{"compound": "bare TiN(100)", "system": "tris(cyclopentadienyl)lanthanum adsorbed on a full inhibitor layer of butanethiol (bound by BuSH → C4H9S* + ½ H2; 5.6 per nm²), 1.78 nm² cell", "method": "transition-state theory on r2SCAN+rVV10", "remark": "not checked against measurements; the reference layer relaxed to a lower form; with estimated vibrations", "Arrhenius activation energy of molecular desorption at 250 °C [eV]": 0.61, "log10 of the attempt frequency for molecular desorption in s⁻¹ at 250 °C": 17.6, "log10 of the rate constant for non-dissociative desorption in s⁻¹ at 150 °C": 10.3, "log10 of the rate constant for non-dissociative desorption in s⁻¹ at 250 °C": 11.7, "log10 of the rate constant for non-dissociative desorption in s⁻¹ at 350 °C": 12.6}
{"compound": "Cl-covered m-HfO2(-111) (terminal: 2.3 nm⁻², bridging: 6.9 nm⁻²)", "system": "tetrakis(tert-butoxo)hafnium adsorbed, 1.31 nm² periodic slab model", "method": "transition-state theory on r2SCAN+rVV10", "remark": "not checked against measurements; includes the strain of a crowded layer", "Arrhenius activation energy of molecular desorption at 250 °C [eV]": 0.87, "log10 of the attempt frequency for molecular desorption in s⁻¹ at 250 °C": 19.2, "log10 of the rate constant for non-dissociative desorption in s⁻¹ at 150 °C": 8.8, "log10 of the rate constant for non-dissociative desorption in s⁻¹ at 250 °C": 10.8, "log10 of the rate constant for non-dissociative desorption in s⁻¹ at 350 °C": 12.2, "log10 of the rate constant for non-dissociative desorption in s⁻¹ at 450 °C": 13.1}
{"compound": "amorphous Si3N4 with 4.3 NH2 and 4.3 NH per 100 Å² of surface", "system": "tris(acetylacetonato)rhodium adsorbed, 2.33 nm² periodic slab model", "method": "transition-state theory on ωB97M-V//r2SCAN+rVV10", "remark": "not checked against measurements; one patch of a glass that a learned potential made; the slab has a lower form", "Arrhenius activation energy of molecular desorption at 250 °C [eV]": 1.08, "log10 of the rate constant for non-dissociative desorption in s⁻¹ at 150 °C": 6.4, "log10 of the rate constant for non-dissociative desorption in s⁻¹ at 250 °C": 8.9, "log10 of the rate constant for non-dissociative desorption in s⁻¹ at 350 °C": 10.6, "log10 of the rate constant for non-dissociative desorption in s⁻¹ at 450 °C": 11.7}
{"compound": "SiOCH model surface of methylated a-SiO2 (2.8 Si-CH3/nm², 1.4 OH/nm²)", "system": "bis(cyclopentadienyl)nickel adsorbed, 1.45 nm² periodic slab model", "method": "transition-state theory on r2SCAN+rVV10", "remark": "not checked against measurements; one patch of a glass that a learned potential made; the slab may have a lower form", "Arrhenius activation energy of molecular desorption at 250 °C [eV]": 0.52, "log10 of the attempt frequency for molecular desorption in s⁻¹ at 250 °C": 16.4, "log10 of the rate constant for non-dissociative desorption in s⁻¹ at 150 °C": 10.2, "log10 of the rate constant for non-dissociative desorption in s⁻¹ at 250 °C": 11.4, "log10 of the rate constant for non-dissociative desorption in s⁻¹ at 350 °C": 12.2, "log10 of the rate constant for non-dissociative desorption in s⁻¹ at 450 °C": 12.7}
{"compound": "clean (110) surface of tungsten", "system": "W(CO)6 adsorbed on a full inhibitor layer of butanethiol (bound by BuSH → C4H9S* + ½ H2; 6.1 per nm²), less one molecule per cell,, 1.48 nm² periodic slab model", "method": "transition-state theory on r2SCAN+rVV10", "remark": "not checked against measurements; the reference layer relaxed to a lower form; with estimated vibrations", "Arrhenius activation energy of molecular desorption at 250 °C [eV]": 0.45, "log10 of the attempt frequency for molecular desorption in s⁻¹ at 250 °C": 16.5, "log10 of the rate constant for non-dissociative desorption in s⁻¹ at 150 °C": 11.2, "log10 of the rate constant for non-dissociative desorption in s⁻¹ at 250 °C": 12.2, "log10 of the rate constant for non-dissociative desorption in s⁻¹ at 350 °C": 12.9}
{"compound": "disordered RuO2 layer on Ru(0001), with 3.8 OH per nm² (a model of ruthenium's native oxide)", "system": "MoCl5 adsorbed on a full inhibitor layer of 3-hexyne (bound by hexyne → C6H10*; 0.6 per nm²), 1.57 nm² periodic slab model", "method": "transition-state theory on r2SCAN+rVV10", "remark": "not checked against measurements; its electronic state is in doubt; one patch of a glass that a learned potential made; with estimated vibrations", "Arrhenius activation energy of molecular desorption at 400 °C [eV]": 2.18, "log10 of the attempt frequency for molecular desorption in s⁻¹ at 400 °C": 19.0, "log10 of the rate constant for non-dissociative desorption in s⁻¹ at 250 °C": -2.1, "log10 of the rate constant for non-dissociative desorption in s⁻¹ at 400 °C": 2.7, "log10 of the rate constant for non-dissociative desorption in s⁻¹ at 550 °C": 5.6}
{"compound": "clean (111) surface of copper", "system": "tricarbonyl(trimethylenemethane)ruthenium adsorbed on a full inhibitor layer of (dimethylamino)dimethyl(octyl)silane (bound by SiMe2(nOct)(NMe2) → SiC12H28N* + ½ H2; 1.3 per nm²), 1.48 nm² periodic slab model", "method": "transition-state theory on r2SCAN+rVV10", "remark": "not checked against measurements; with estimated vibrations", "Arrhenius activation energy of molecular desorption at 250 °C [eV]": 0.47, "log10 of the attempt frequency for molecular desorption in s⁻¹ at 250 °C": 17.6, "log10 of the rate constant for non-dissociative desorption in s⁻¹ at 150 °C": 11.9, "log10 of the rate constant for non-dissociative desorption in s⁻¹ at 250 °C": 13.0}
{"compound": "wurtzite CoO(0001) with 5.7 bridging OH per nm² (a model of cobalt's native oxide), carrying the product of RuCp2 → C10H9Ru* + H* (by C-H scission, and then H2O leaves to the gas, taking the surface's OH with it)", "system": "H2 adsorbed, 1.40 nm² periodic slab model", "method": "transition-state theory on HSE06-D3(BJ)//r2SCAN+rVV10", "remark": "not checked against measurements; the precursor's own reaction is doubtful", "Arrhenius activation energy of molecular desorption at 250 °C [eV]": 0.04, "log10 of the rate constant for non-dissociative desorption in s⁻¹ at 150 °C": 12.6, "log10 of the rate constant for non-dissociative desorption in s⁻¹ at 250 °C": 12.7, "log10 of the rate constant for non-dissociative desorption in s⁻¹ at 350 °C": 12.8, "log10 of the rate constant for non-dissociative desorption in s⁻¹ at 450 °C": 12.8}
{"compound": "a-InGaZnO4 (6.9 OH/nm²)", "system": "bis(cyclopentadienyl)ruthenium adsorbed, 1.16 nm² periodic slab model", "method": "transition-state theory on optB88-vdW//r2SCAN+rVV10", "remark": "not checked against measurements; one patch of a glass that a learned potential made; the slab has a lower form", "Arrhenius activation energy of molecular desorption at 250 °C [eV]": 0.95, "log10 of the rate constant for non-dissociative desorption in s⁻¹ at 150 °C": 5.2, "log10 of the rate constant for non-dissociative desorption in s⁻¹ at 250 °C": 7.4, "log10 of the rate constant for non-dissociative desorption in s⁻¹ at 350 °C": 8.8, "log10 of the rate constant for non-dissociative desorption in s⁻¹ at 450 °C": 9.9}
{"compound": "clean (0001) surface of ruthenium", "system": "bis(cyclopentadienyl)cobalt adsorbed on a full inhibitor layer of butanethiol (bound by BuSH → C4H9S* + ½ H2; 5.7 per nm²), 1.57 nm² periodic slab model", "method": "transition-state theory on r2SCAN+rVV10", "remark": "not checked against measurements; with estimated vibrations", "Arrhenius activation energy of molecular desorption at 250 °C [eV]": 0.41, "log10 of the attempt frequency for molecular desorption in s⁻¹ at 250 °C": 16.5, "log10 of the rate constant for non-dissociative desorption in s⁻¹ at 150 °C": 11.5, "log10 of the rate constant for non-dissociative desorption in s⁻¹ at 250 °C": 12.5}
{"compound": "bare WC(0001), ending in W", "system": "(cyclopentadienyl)tris(dimethylamido)hafnium adsorbed, 0.88 nm² cell", "method": "transition-state theory on r2SCAN+rVV10", "remark": "not checked against measurements", "Arrhenius activation energy of molecular desorption at 250 °C [eV]": 3.51, "log10 of the attempt frequency for molecular desorption in s⁻¹ at 250 °C": 24.3, "log10 of the rate constant for non-dissociative desorption in s⁻¹ at 150 °C": -17.6, "log10 of the rate constant for non-dissociative desorption in s⁻¹ at 250 °C": -9.5, "log10 of the rate constant for non-dissociative desorption in s⁻¹ at 350 °C": -4.1, "log10 of the rate constant for non-dissociative desorption in s⁻¹ at 450 °C": -0.2}
{"compound": "amorphous TiO2 with 4.1 OH per nm², carrying the product of O-H* + Mo(PhEt)2 → O-Mo(PhEt)(PhEt·H)*", "system": "H2 adsorbed, 1.46 nm² cell", "method": "transition-state theory on HSE06-D3(BJ)//r2SCAN+rVV10", "remark": "not checked against measurements; one patch of a glass that a learned potential made; the precursor's own reaction is doubtful", "Arrhenius activation energy of molecular desorption at 250 °C [eV]": 0.03, "log10 of the rate constant for non-dissociative desorption in s⁻¹ at 150 °C": 11.9, "log10 of the rate constant for non-dissociative desorption in s⁻¹ at 250 °C": 12.0, "log10 of the rate constant for non-dissociative desorption in s⁻¹ at 350 °C": 12.0, "log10 of the rate constant for non-dissociative desorption in s⁻¹ at 450 °C": 12.0}
{"compound": "clean (111) surface of platinum", "system": "tetraisopropoxohafnium adsorbed, 1.67 nm² periodic slab model", "method": "transition-state theory on r2SCAN+rVV10", "remark": "its electronic state is in doubt", "Arrhenius activation energy of molecular desorption at 250 °C [eV]": 3.03, "log10 of the attempt frequency for molecular desorption in s⁻¹ at 250 °C": 21.7, "log10 of the rate constant for non-dissociative desorption in s⁻¹ at 150 °C": -14.4, "log10 of the rate constant for non-dissociative desorption in s⁻¹ at 250 °C": -7.5, "log10 of the rate constant for non-dissociative desorption in s⁻¹ at 350 °C": -2.8, "log10 of the rate constant for non-dissociative desorption in s⁻¹ at 450 °C": 0.5}
{"compound": "hexagonal La2O3(0001) surface with a hydroxyl density of 10.0 OH/nm²", "system": "bis(ethylcyclopentadienyl)ruthenium adsorbed on a full inhibitor layer of aniline (bound by aniline + OH* → C6H6N* + H2O; 3.3 per nm²), 1.20 nm² periodic slab model", "method": "transition-state theory on rev-vdW-DF2//r2SCAN+rVV10", "remark": "not checked against measurements; the slab has a lower form; the surface has many forms, and lower ones may exist; with estimated vibrations", "Arrhenius activation energy of molecular desorption at 250 °C [eV]": 0.58, "log10 of the rate constant for non-dissociative desorption in s⁻¹ at 150 °C": 11.3, "log10 of the rate constant for non-dissociative desorption in s⁻¹ at 250 °C": 12.6}
{"compound": "clean (110) surface of molybdenum", "system": "tris(tert-butoxy)(hydroxy)silane adsorbed on a full inhibitor layer of (dimethylamino)trimethylsilane (bound by SiMe3(NMe2) → SiC5H14N* + ½ H2; 2.0 per nm²), less one molecule per cell,, 1.54 nm² periodic slab model", "method": "transition-state theory on optB88-vdW//r2SCAN+rVV10", "remark": "not checked against measurements; with estimated vibrations", "Arrhenius activation energy of molecular desorption at 250 °C [eV]": 1.53, "log10 of the rate constant for non-dissociative desorption in s⁻¹ at 150 °C": 2.4, "log10 of the rate constant for non-dissociative desorption in s⁻¹ at 250 °C": 5.9, "log10 of the rate constant for non-dissociative desorption in s⁻¹ at 350 °C": 8.2}